DFT results

With r²SCAN+rVV10, we obtain for barium tetragermanate (P321) a magnetic moment of 0.00 μB per atom.
Calculations on CdK4As2 (R-3m) with HSE06 yield a magnetic moment of 0.00 μB per atom.
Calculations on PbBiO5As (C2/m) with r2SCAN yield a magnetic moment of 0.00 μB per atom.
Calculations on Ni2BiTe2 (P63/mmc) with optB86b-vdW yield a magnetic moment of 0.00 μB per atom.
Calculations on Li2GeN2 (I-42d) with r2SCAN yield a magnetic moment of 0.00 μB per atom.
With r²SCANh, we obtain for RuHf7Zn16O32 (C2/m) (remark: the magnetic order is undecided) a magnetic moment of 0.04 μB per atom.
With r²SCAN+rVV10, we obtain for MgCu2SiS4 (Pmn21) a magnetic moment of 0.00 μB per atom.
Calculations on Zr6AlN4 (P63/mmc) with r2SCAN yield a magnetic moment of 0.00 μB per atom.
Calculations on Mo15VY16O48 (P-1) with r²SCAN+U yield a magnetic moment of 0.01 μB per atom.
With HSE06, we obtain for ordered MgSe0.8S0.2 (Cmc21) a magnetic moment of 0.00 μB per atom.
Calculations on BiNi2Te (P-6m2) with r²SCAN+rVV10 yield a magnetic moment of 0.00 μB per atom.
Calculations on FeWP (Pnma) with r2SCAN (remark: the magnetic order is undecided) yield a magnetic moment of 0.00 μB per atom.
Calculations on SnAg2Se2S (Cmc21) with r²SCAN+rVV10 yield a magnetic moment of 0.00 μB per atom.
Calculations on CdNi2Gd (Pmma) with r2SCAN (remark: the magnetic order is undecided) yield a magnetic moment of 1.78 μB per atom.
With r²SCAN+rVV10, we obtain for CoY4Te (P21/m) a magnetic moment of 0.00 μB per atom.
With r²SCAN+rVV10, we obtain for Zr6N (P-31m) a magnetic moment of 0.00 μB per atom.